Simulation summary

Cs2SnBr3I3 (No. 42) (-2.4% (100) biaxial strain) was studied in HSE06@PBE, where its calculated band gap equals 1.3 eV. In the lab, unstrained Cs2SnBr3I3 (cubic, Fm-3m) shows a band gap of 1.43 eV.
Within rev-vdW-DF2, V6GeSi (No. 200) (ε_[001] = +2.4%, uniaxial) is found to have a calculated band gap of 0.0 eV.
WMoS3Se (No. 8) (-2% (100) biaxial strain) was studied in LDA, where its calculated band gap equals 0.8 eV.
rutile HfO2 (P42/mnm) was studied in SCAN, where its calculated band gap equals 4.4 eV. Experiment gives HfO2 (amorphous) a band gap of 5.7 eV (electron energy loss spectroscopy).